First-principles data

Crystal  Space group  System  Theory  Remark  Result
Mo2B  P-31m  on the lattice of Mo2C  DFT (PBEsol)  -  D(E) averaged from about 0.2 eV below to about 0.2 eV above EF 0.487 states/eV per atom
Ga4NAs3  P3m1, trigonal  -  r2SCAN meta-GGA  -  D(E) averaged from about 0.2 eV below to about 0.2 eV above EF 0.059 states/eV per atom
Zr2S3Se  Fmm2  at 16 GPa  OFR2  -  D(E) averaged from about 0.2 eV below to about 0.2 eV above EF 0.426 states/eV per atom
Ta2SiGe  Pmmm, orthorhombic  -  r2SCAN meta-GGA  -  D(E) averaged from about 0.2 eV below to about 0.2 eV above EF 0.397 states/eV per atom; ⟨vF⟩ 8.520 10⁵ m/s
Yb2NiPdSb2  P-4m2, tetragonal  using the Yb2PdPtSb2 cell parameters  AM05  4f moments left out  D(E) averaged from about 0.2 eV below to about 0.2 eV above EF 0.862 states/eV per atom; highest spin magnetic moment among all atomic sites 0.000 μ_B
Mg2Sn4CN  P-3m1, trigonal  -  r2SCAN-L  -  D(E) averaged from about 0.2 eV below to about 0.2 eV above EF 0.428 states/eV per atom
ScPtCuSn  F-43m  -  LAK  -  D(E) averaged from about 0.2 eV below to about 0.2 eV above EF 0.303 states/eV per atom; ⟨vF⟩ 5.214 10⁵ m/s
NiSe2  P63/mmc, hexagonal  -  rVV10  -  D(E) averaged from about 0.2 eV below to about 0.2 eV above EF 0.625 states/eV per atom; total energy with respect to the pyrite-type structure 120.1 meV per atom
HgSbTe2  Amm2  -  WC  -  D(E) averaged from about 0.2 eV below to about 0.2 eV above EF 0.436 states/eV per atom; ⟨vF⟩ 7.802 10⁵ m/s
ScCuGa2  Cmcm, orthorhombic  -  BEEF-vdW  -  D(E) averaged from about 0.2 eV below to about 0.2 eV above EF 0.452 states/eV per atom
TiMo7  Cmmm, orthorhombic  -  TPSS  -  D(E) averaged from about 0.2 eV below to about 0.2 eV above EF 0.707 states/eV per atom
Hf3Ta2N5  C2/m, monoclinic  +1.2% (001) biaxial strain  DFT (PBEsol)  -  D(E) averaged from about 0.2 eV below to about 0.2 eV above EF 0.308 states/eV per atom; E(ε) − E(0) 5.342 meV per atom; mean biaxial stress (tension positive) 6.659 GPa
Ge6SiC  P3m1, trigonal  under biaxial strain of -3.6% in the (0001) plane, other dimensions fixed  TPSS  -  D(E) averaged from about 0.2 eV below to about 0.2 eV above EF 0.089 states/eV per atom
LaAuSbBi  Pmm2, orthorhombic  uniaxially strained by -3% along [001]  MS2  -  D(E) averaged from about 0.2 eV below to about 0.2 eV above EF 0.361 states/eV per atom
Zn3CdS2Se2  R-3m, rhombohedral  -  r2SCAN-L  -  D(E) averaged from about 0.2 eV below to about 0.2 eV above EF 0.179 states/eV per atom
Zr8V  I4/mmm  +3% biaxial strain in the (001) plane  DFT (PBEsol)  -  D(E) averaged from about 0.2 eV below to about 0.2 eV above EF 1.369 states/eV per atom; mean biaxial stress (tension positive) 3.080 GPa
Pd2Pt6Si  Immm  -  LDA (VWN)  -  D(E) averaged from about 0.2 eV below to about 0.2 eV above EF 1.054 states/eV per atom
NbCo4Mo5  P4/mmm, tetragonal  using the NbW4Mo5 cell parameters  DFT (PBEsol)  -  D(E) averaged from about 0.2 eV below to about 0.2 eV above EF 1.394 states/eV per atom; spin polarization near EF -16.24 %; highest spin magnetic moment among all atomic sites 1.621 μ_B
SrIr2Si2  I4/mmm, tetragonal  uniaxially strained by +3% along [100]  DFT (PBEsol)  -  D(E) averaged from about 0.2 eV below to about 0.2 eV above EF 0.277 states/eV per atom; E(ε) − E(0) 11.12 meV per atom; σ (uniaxial, tension positive) 6.821 GPa
MgNi2  Fd-3m, cubic  -  DFT-LDA  -  D(E) averaged from about 0.2 eV below to about 0.2 eV above EF 0.910 states/eV per atom; Hill shear modulus 77.03 GPa; aggregate Young's modulus Y (VRH) 197.4 GPa; elastic stiffness constant C11 232.0 GPa; elastic stiffness constant C12 109.7 GPa; elastic stiffness constant C44 89.87 GPa
Cu3AsS2Se2  Fmm2, orthorhombic  +2.4% (100) biaxial strain  PBEsol+D3(BJ)  -  D(E) averaged from about 0.2 eV below to about 0.2 eV above EF 0.298 states/eV per atom
Nb3Pt3Ge2Si  P-62m, hexagonal  -  DFT (PBEsol)  -  D(E) averaged from about 0.2 eV below to about 0.2 eV above EF 0.775 states/eV per atom
Sc4Sb3Se  Cmmm, orthorhombic  +1% (001) biaxial strain  HSE06 hybrid DFT  -  D(E) averaged from about 0.2 eV below to about 0.2 eV above EF 0.242 states/eV per atom
C15 NbCr2  -  3 GPa  DFT (PBEsol)  -  D(E) averaged from about 0.2 eV below to about 0.2 eV above EF 1.165 states/eV per atom